Calculated properties

gaseous Ta(NtBu)(NEtMe)3⁻, doublet, anion of: (tert-butylimido)tris(ethylmethylamido)tantalum (TBTEMT) | ωB97X-D3(BJ) (remark: the ion is at best metastable) | center-to-ligand d_min(Ta–N) 1.828 Å | longest centre–ligand distance r_max(Ta–N) 2.092 Å | narrowest N–Ta–N angle 89 ° | maximum N–Ta–N valence angle 126 °
polar orthorhombic (Pca21) ZrO2 with Y on 12.5% of the cation sites and F on 6.25% of the anion sites, stress-free, one quasi-random Zr28Y4O60F4 cell, single domain, axis 1 the long one and 3 along the polarization as counted from fluorite | r²SCAN (remark: not checked against measurements) | e33 -1.20 C/m² | e31 -1.50 C/m² | e32 -1.47 C/m² | e15 -0.23 C/m² | e24 0.65 C/m²
an isolated pair of neutral Rb and Hf atoms, lowest electronic state found, head-on collision, by centre-of-mass energy | scalar-relativistic CCSD(T) (remark: not checked against measurements) | classical turning point at 300 eV 0.932 Å | classical turning point at 1000 eV 0.685 Å | classical turning point at 3000 eV 0.507 Å
uncovered (111) face of CoSi2 with a terminal silicon–cobalt–silicon trilayer, surface Si atom (bonded to 3 Co and 3 Si, and to O of the adsorbate; level with the adsorbate-free surface's top heavy atom) beside intact adsorbed AlMe2(OiPr), adsorption density 0.91 nm⁻² | r2SCAN ΔSCF on r2SCAN+rVV10 geometries (remark: its lab check passed, but had no case like this; at best metastable, as a reacted form is lower) | Si 2p3/2 BE (vs. E_F, one-point calibration to experiment) 99.67 eV | XPS chemical shift of Si 2p3/2 from the substrate component 0.28 eV | ΔBE_initial(Si 2p3/2) vs. substrate peak 0.20 eV | Si 2p3/2 core-level shift from the substrate line (final-state part only) 0.08 eV
AlN(10-10), with one OH on each top Al and one H on each top N, after replacing 6.5 OH per nm² by Cl, reaction OH(surface) + HCl(g) → Cl(surface) + H2O(g), 0.93 nm² cell | r2SCAN+rVV10 (remark: not checked against measurements; the starting surface has a lower form) | mean ΔE_rxn from zero up to this coverage -0.03 eV | mean energy of reaction for raising the coverage from 4.3 per nm² to this value 0.12 eV
methylated amorphous SiO2 as a model for SiOCH, with 2.8 Si–CH3 nm⁻² and 1.4 OH nm⁻², reaction O-H* + HfCp(NMe2)3 → O-Hf(C5H5)(NMe2)2* + HNMe2 (HfCp(NMe2)3 = (cyclopentadienyl)tris(dimethylamido)hafnium), at a gas pressure of 10 Pa, in a 1.45 nm² simulation cell | transition-state theory on ωB97M-V//r2SCAN+rVV10 (remark: r2SCAN+rVV10 missed its lab check on sticking probabilities; one patch of a glass that a learned potential made; the slab may have a lower form) | log10(net TOF / s⁻¹) at 150 °C, without competing reactions 4.1 | log10(net TOF / s⁻¹) at 250 °C, without competing reactions 4.0 | log10(net TOF / s⁻¹) at 350 °C, without competing reactions 3.4 | log10(net TOF / s⁻¹) at 450 °C, without competing reactions 2.6
monoclinic hafnium(IV) oxide (space group P21/c), H(i)-C(O) pair, 4-fold Hf-coordinated O site, mean distance 2.20 Å, total magnetic moment 1 μB for q = -2 and 0 μB for q = -3 | r²SCAN (remark: one charge is never the lowest (negative U); the pair isn't bound at some charges; the host also self-traps holes; such values missed their lab check) | spectral width of the emission at T = 0 K (h⁺ capture, initial q = -3) 0.47 eV
amorphous InGaO_x (In/Ga = 3/1), O atom (bonded to 1 In and 2 Ga; 2.87 Å from the defect) at interstitial H (charge +1; as a hydroxyl; nearest metals In at 2.8 Å, Ga at 2.9 Å, In at 2.9 Å, In at 3.1 Å and In at 3.1 Å) | r²SCAN (remark: not checked against measurements; a learned potential made the glass; includes a lasting rearrangement of the glass; without the cell's charged background, about 0.2 eV higher per unit of positive charge; with the core hole its sign may differ) | ΔE_B(O 1s, initial state) with respect to the pristine-film O average 0.04 eV | defect-induced initial-state shift in the O 1s binding energy of the same atom -0.01 eV
polar orthorhombic (Pca21) ZrO2 with Mg on 6.25% of the cation sites and compensating vacancies on 3.12% of the O sites, stress-free, one quasi-random Zr30Mg2O62 cell | GGA-PBEsol (remark: not checked against measurements) | average ion-clamped dielectric constant ε_∞ 5.32
orthorhombic titanium monosilicide (space group Pnma) | RPBE on rescaled r2SCAN geometries | DOS_bulk(E_F) 0.273 states/(eV atom)
reaction cyclo[CH2CH2CH2CH2CH2CH2]* → cyclo[CH2CH2CH2CH2CH2CH]* + H* on Si-terminated hexagonal MoSi2(10-11) | harmonic transition-state theory on rev-vdW-DF2 (remark: this method missed its lab check on barriers) | 200 °C forward rate constant, log10(k/s⁻¹) -2.5 | 300 °C forward rate constant, log10(k/s⁻¹) 0.1 | 400 °C forward rate constant, log10(k/s⁻¹) 1.9 | log10 of the reverse rate constant in s⁻¹ at 300 °C, per site at unit coverages -2.0 | common logarithm of the reaction probability per molecule striking the surface from the gas at 300 °C -11.3
reaction of the OH⁻ anion with Ga(OH)F(H2O)–OGa(OH)2(H2O) (model compound for Ga2O3) that cleaves the Ga–O linkage in water, hydrolysis reaction, 3 additional explicit waters, etchant concentration 1 mol/L | ωB97M-V/SMD//B3LYP-D4 (remark: this method missed its lab check; includes the metal's uptake of water; the metal may hold too few waters; forms with a further bridge, which can be much lower, were left out) | Gibbs free energy of the reactant complex relative to the separated reactants at 25 °C -59.4 kJ mol⁻¹ | Gibbs energy of activation Δ‡G from separated reactants (gallium–oxygen bond cleavage, T = 25 °C) -36.6 kJ mol⁻¹ | Gibbs free energy of the product complex relative to the separated reactants at 25 °C -45.0 kJ mol⁻¹
reaction SnFBr3⁺(g) → SnFBr2(g) + Br⁺(g) | ωB97M-V//ωB97X-D3(BJ) (remark: not checked against measurements) | D(0 K) 3.99 eV
an adatom of H on free-standing monolayer GeSe (puckered) | rev-vdW-DF2 (remark: a carrier spreads over the cell; one charge is never the lowest in HSE06 (negative U); its spin or shape changed in this method; such values missed their lab check) | E(0/+) - E_VBM 0.42 eV | E_CBM - E(0/+) 0.77 eV | Fermi-level position of the +1/0 charge-state transition, with the vacuum level as zero -4.29 eV | E(-/0) - E_VBM 0.79 eV | E_CBM - E(-/0) 0.40 eV | Fermi-level position of the 0/-1 charge-state transition, with the vacuum level as zero -3.92 eV
β-trisilicon tetranitride, N(Si) defect, M_tot = 1 μ_B at q = -2, M_tot = 0 μ_B at q = -3 | HISS (remark: such barriers missed their lab check, and real ones can be far lower) | classical electron capture barrier at charge -2 from the configuration coordinate diagram 0.05 eV | ΔE_b for e⁻ capture (Marcus), initial charge state -2 0.00 eV | Marcus hole-capture barrier, q = -3 0.76 eV
clean (110) facet of W, reaction MoCl5 → MoCl4* + Cl* at a full inhibitor layer of 1,3-dimethylimidazol-2-ylidene (bound by IMe → C5H7N2* + ½ H2; 3.4 per nm²), less one molecule per cell,, at a gas pressure of 10 Pa, in a 1.48 nm² simulation cell | transition-state theory on rev-vdW-DF2//r2SCAN+rVV10 (remark: not checked against measurements; an unconfirmed saddle; with estimated vibrations) | log10(net TOF / s⁻¹) at 250 °C, without competing reactions 4.1 | log10(net TOF / s⁻¹) at 400 °C, without competing reactions 4.1 | log10(net TOF / s⁻¹) at 550 °C, without competing reactions 4.0
pristine (010) facet of Pnma NiSi (smallest lattice constant b), Si atom (in Cl4Si2; bonded to 2 Cl and Si, and to Ni of the surface) of reacted Si2Cl6 (split into Cl4Si2 (on Ni and Si) and 2 × Cl (on Si)), adsorption density 0.89 nm⁻² | PBEsol ΔSCF on r2SCAN+rVV10 geometries (remark: not checked against measurements; the thin slab distorts; the surface is metastable, as it has a lower form; other products may be lower) | ΔBE(Si 2p3/2) vs. Si bonded to 3 Cl and Si in Si2Cl6(g) after adding Φ of the adsorbate-free surface -3.58 eV
SiBr2Cl adsorbed on Si-terminated Mo3Si(110) | rev-vdW-DF2 (remark: this method missed its lab check) | reaction energy of formation from gaseous HCl, SiH4, HBr and H2 -3.98 eV
gas-phase dissociative ionization e⁻ + GeF4(NMe3) → GeF3(NMe3)⁺ + F + 2 e⁻ | PBE0-D3(BJ)//ωB97X-D3(BJ) (remark: not checked against measurements) | thermodynamic energy threshold E_thr at 0 K 11.43 eV
reaction Ir(hfac)(CO)2* + O* → Ir(CF3C(O)CC(CF3)O)(CO)2* + OH* on Ir(211), hfac: hexafluoroacetylacetonate | r2SCAN+rVV10//rev-vdW-DF2 (remark: this method puts whole depositions too far uphill) | reaction energy at infinite separation of the adsorbed species 0.13 eV
gas-phase dissociation Nb(NtBu)F → NbF + NtBu | B2GP-PLYP-D3(BJ)//ωB97X-D3(BJ) (remark: not checked against measurements) | bond cleavage energy at 0 K 5.73 eV
interstitial O in amorphous InGaZnO4 of low density (5.53 g/cm³), mean over sites | HSE06 (relaxed in HSE06) (remark: a learned potential made the glass; not checked against measurements, and a related check on crystals missed) | effective U of the defect -0.59 eV
gas-phase reaction Al(CH3)Br2 → AlBr2 + CH3 | RPBE//PBE0-D3(BJ) (remark: not checked against measurements) | reaction enthalpy Δ_rH at T = 298 K 300.2 kJ mol⁻¹
Mo(OH)Cl adsorbed on Mo/N-terminated β-Mo2N(001) | rev-vdW-DF2 (remark: this method missed its lab check) | formation energy relative to Mo(s), HCl(g), H2O(g) and H2(g) -2.11 eV